With hybrid DFT (HSE06), we obtain for an O interstitial adjacent to interstitial H in hexagonal lanthanum sesquioxide [P-3m1, trigonal] (in its lowest form at each charge) (remark: not checked against measurements) a lowest principal value of the elastic dipole (positive if it expands the crystal) (charge -1, Fermi level at the valence band top) of 11.7 eV, a middle principal value of the elastic dipole (positive if it expands the crystal) (charge -1, Fermi level at the valence band top) of 15.6 eV and a highest principal value of the elastic dipole (positive if it expands the crystal) (charge -1, Fermi level at the valence band top) of 27.1 eV.

Calculations on gaseous AsI3 (name: arsenic triiodide) with ωB97X-D3(BJ) yield a harmonic wavenumber (mode 1 of 6 in ascending order) of 71 cm-1, a harmonic wavenumber (mode 2 of 6 in ascending order) of 71 cm-1, a harmonic wavenumber (mode 3 of 6 in ascending order) of 98 cm-1, a harmonic wavenumber (mode 4 of 6 in ascending order) of 255 cm-1, a harmonic wavenumber (mode 5 of 6 in ascending order) of 265 cm-1 and a harmonic wavenumber (mode 6 of 6 in ascending order) of 265 cm-1.

Calculations on a free-standing 0.46 nm thick (111) film of Mo [Im-3m] (5 atomic layers) with DFT (r2SCAN) yield a relaxed interlayer spacing (layers 1 and 2 from the top) of 0.708 Å, a relaxed interlayer spacing (layers 2 and 3 from the top) of 0.845 Å and a relaxed interlayer spacing (layers 3 and 4 from the top) of 0.845 Å.

With RPBE + harmonic transition-state theory on rescaled r2SCAN geometries and vibrations, we obtain for F migration by the interstitial mechanism in NiSi [Pnma] (on the way F takes a site of Si and pushes that atom out, in the fastest direction, along [010]) (remark: not checked against measurements; most of the impurity would be trapped at vacancies, so a measured diffusivity would be lower) a log10 of the diffusivity in m²/s (100 °C) of -15.0, a log10 of the diffusivity in m²/s (400 °C) of -11.2, a log10 of the diffusivity in m²/s (800 °C) of -9.5, an activation energy of diffusion (Arrhenius slope at 400 °C) of 0.62 eV and a log10 of the diffusion prefactor D0 in m²/s (400 °C) of -6.6.

With r2SCAN with spin–orbit coupling + Boltzmann transport with a constant mean free path, we obtain for Al9Ni2Sr [P6/mmm, hexagonal] (r2SCAN structure) (remark: not checked against measurements) a transverse orbital magnetoresistance Δρ/ρ (averaged over three axes, with field times mean free path at 100 T nm) of 1.9 %, a transverse orbital magnetoresistance Δρ/ρ (averaged over three axes, with field times mean free path at 1000 T nm) of 53 %, a longitudinal orbital magnetoresistance Δρ/ρ (averaged over three axes, with field times mean free path at 100 T nm) of 0.77 % and a longitudinal orbital magnetoresistance Δρ/ρ (averaged over three axes, with field times mean free path at 1000 T nm) of 16 %.

With r2SCAN+rVV10, we obtain for a freestanding Al2O3 thin film with (001) surfaces and 6 cation layers derived from the bulk θ structure (C2/m) (indexed on a 11.8 × 2.9 × 5.6 Å cell, 2×1 cell, with 2 HF taken up on each face per 34 Å² cell) (remark: not checked against measurements) a mean bond length in cation layer 1 (counted from the surface, mean of both faces) of 1.831 Å, a mean bond length in cation layer 2 (counted from the surface, mean of both faces) of 1.851 Å and a mean bond length in cation layer 3 (counted from the surface, mean of both faces) of 1.850 Å.

Calculations on HfI4 adsorbed on a full inhibitor layer of aniline (bound by aniline + OH* → C6H6N* + H2O; 4.2 per nm²), less one molecule per cell, on amorphous HfO2 with 6.7 OH per nm² (1.19 nm² cell, gas at 10 Pa) with transition-state theory on ωB97M-V//r2SCAN+rVV10 (remark: not checked against measurements; one patch of a glass that a learned potential made; with estimated vibrations) yield a log10 of the equilibrium fractional coverage by the intact molecule, ignoring reactions (250 °C) of -6.2.

With RPBE on rescaled r2SCAN geometries, we obtain for a free-standing 1.12 nm thick (111) film of AlIr [Pm-3m, cubic] (13 atomic layers, both faces Al-terminated, 300 K, current along [1-21]) (remark: not checked against measurements) a ballistic conductance per width (Fermi level shifted by -0.2 eV) of 9.53 G₀/nm, a ballistic conductance per width (Fermi level shifted by -0.1 eV) of 8.76 G₀/nm, a ballistic conductance per width (Fermi level shifted by +0.1 eV) of 7.35 G₀/nm and a ballistic conductance per width (Fermi level shifted by +0.2 eV) of 6.80 G₀/nm.

With LAK on r2SCAN geometries, we obtain for an H atom (neighbours In at 1.75 Å (which has 3 O); nearest O at 2.56 and 2.70 Å) at an O vacancy holding one H (charge -1; as H on metal; the missing O was bonded to 3 In and 1 Ga; nearest metals In at 2.2 Å, In at 2.2 Å, Ga at 2.6 Å, In at 2.9 Å and In at 3.0 Å) in a-In–Ga–Zn–O with cation ratio In:Ga:Zn = 4:1:1 (remark: such values missed their lab check, which had only other elements; a learned potential made the glass; metals trap two of the electrons, and in HSE06 such forms are almost never as stable as charge +1; includes a lasting rearrangement of the glass) a quadrupole coupling C_Q of ²H of 0.063 MHz and a field-gradient asymmetry η of 0.17.

Calculations on the reaction PCl3 → PCl2* + Cl* (opening one of the surface's Si-Ge bonds) on (2×1)-reconstructed Si0.5Ge0.5(100) with each dimer atom capped by one Cl (1.22 nm² cell, gas at 10 Pa) with transition-state theory on HSE06-D3(BJ)//r2SCAN+rVV10 (remark: r2SCAN+rVV10 missed its lab check on sticking probabilities; one random arrangement of the alloy) yield a Arrhenius activation energy of the reaction from the adsorbed state (250 °C) of 2.14 eV, a log10 of the rate constant of the reaction from the adsorbed state in s⁻¹ (250 °C) of -8.6, a log10 of the reverse rate constant in s⁻¹ (250 °C) of 2.4 and a log10 of the forward rate per site in s⁻¹, ignoring the reverse reaction (250 °C) of -17.6.

Calculations on the gas-phase dissociative electron attachment e⁻ + GeMe2(SiH3) → GeMe2 + SiH3⁻ with CCSD(T)//ωB97X-D3(BJ) (remark: not checked against measurements; a structure keeps a stray imaginary mode) yield a thermochemical threshold energy at 0 K of 0.54 eV.

Calculations on the gas-phase dissociation Ru(acac)2(CO) → Ru(acac)(CO) + acac (acac: acetylacetonato) with r2SCAN-D4//ωB97X-D3(BJ) (remark: not checked against measurements) yield a bond dissociation energy at 0 K of 3.87 eV.

With RPBE//r2SCAN+rVV10, we obtain for the reaction MoF6 → MoF5* + F* on W(110), with half a layer of O in threefold hollows (2×1) (1.13 nm² cell) (remark: r2SCAN+rVV10 missed its lab check on barriers; includes a rearrangement of the surface) an activation barrier (from the adsorbed state) of 0.18 eV.

Calculations on antipolar orthorhombic (Pbca) ZrO2 with Sr on 3.12% of the cation sites and compensating vacancies on 1.56% of the O sites (clamped to the polar phase's (111) plane at -3% biaxial strain, in its own lowest orientation, one quasi-random Zr31SrO63 cell) with HSE06 on r2SCAN+rVV10 geometries (remark: not checked against measurements) yield a computed band gap (counting any defect levels) of 5.4 eV.

With LAK on r2SCAN geometries, we obtain for an O atom (bonded to 2 Ga and 2 Zn at 1.84 to 2.33 Å) in non-crystalline InGaZnO4 formed by cooling at 270 kelvin per picosecond (defect-free, quenched sample 6) (remark: such values missed their lab check; a learned potential made the glass) a quadrupole coupling C_Q of ¹⁷O of 2.78 MHz.

Calculations on the gas-phase dissociative ionization e⁻ + SiBr(OMe) → Si(OMe) + Br⁺ + 2 e⁻ with CCSD(T)//ωB97X-D3(BJ) (remark: not checked against measurements) yield a thermochemical threshold energy at 0 K of 15.58 eV.

Calculations on the aqueous cleavage of the Ti-N bond of Ti(OH)3-NHTi(OH)3 (a cluster model of the oxidised surface of a nitride of Ti) by NH2OH (by its O) (3 further explicit waters, etchant at 1 mol/L, a path on which the metal first binds the new group) with LC-ωPBE-D3(BJ)/SMD//B3LYP-D4 (remark: this method missed its lab check; no saddle was found, so a constrained structure stands in for it; includes the metal's uptake of water; the metal may hold too few waters; forms with a further bridge, which can be much lower, were left out) yield a Gibbs energy of the third transition state relative to the separated reactants (Ti-N breaks, 25 °C) of -4.2 kJ/mol.

Calculations on a substitutional Fe impurity at the Si site in disilicon dinitride oxide (Si2N2O) [Cmc21, orthorhombic] (charge +1, spin 3/2, about C1 symmetry, nucleus: N with 2 Si at 1.75 to 1.76 Å and 1 Fe at 1.79 Å, 1.79 Å from the atom with the most spin) with hybrid DFT (HSE06) (remark: the ground state is unsure) yield a net p spin on the atom (in its PAW sphere) of -0.032 electrons.

Calculations on the copper (111) surface with a quarter of its top-layer atoms replaced by zinc with RPBE (remark: the added element's arrangement is assumed) yield a work function of 4.4 eV.

Calculations on the N_O substitution in the Mo(110)/amorphous SiO2/Mo(110) sandwich containing 1.8 extra O per nm² (1.5 Å from the electrode's outer plane at interface 1, at a site bonded to 2 Mo + 1 Si, 8.9×10¹³ per cm²) with DFT-PBEsol (remark: one site in one model) yield a number of Bader electrons that the electrode gains from the defect of -0.32 and a Bader charge of the N atom of -1.73 e.

With rev-vdW-DF2//r2SCAN+rVV10, we obtain for SiMe3(NMe2) adsorbed on amorphous SiO2 with 4.1 F per nm² (coverage 0.69 per nm², intact) (remark: not checked against measurements; one small patch, and a learned potential made the glass; the surface is metastable, as it has a lower form) an adsorption energy (negative if bound) of -0.58 eV.

With r2SCAN+rVV10//rev-vdW-DF2, we obtain for the reaction Ir(MeCp)(cod)(g) + 75/4 O2(g) → Ir(s) + 14 CO2(g) + 19/2 H2O(g) (cod: 1,5-cyclooctadiene) (remark: this method missed its lab check, putting depositions too far uphill) an electronic reaction energy of -77.20 eV, a reaction free energy with each gas at 1 bar (200 °C) of -79.20 eV, a reaction free energy with each gas at 1 bar (300 °C) of -79.71 eV and a reaction free energy with each gas at 1 bar (400 °C) of -80.22 eV.

Calculations on N on O's site in a stack of monoclinic HfO2(010) between Mo(110) electrodes (9.7 Å from the electrode's outer plane at interface 1, in the monoclinic HfO2, at a site bonded to 3 Hf, 9.4×10¹³ per cm²) with hybrid DFT (HSE06) (remark: one site in one model; not checked against measurements) yield a formation energy at the electrode's Fermi level (against N2 molecules and O2 molecules) of 3.59 eV.

With ωB97X-D3(BJ), we obtain for gaseous IrO2Cl2 (name: dichlorodioxoiridium) a zero-point energy of 0.218 eV, a lowest harmonic wavenumber of 79 cm-1 and a highest harmonic wavenumber of 1019 cm-1.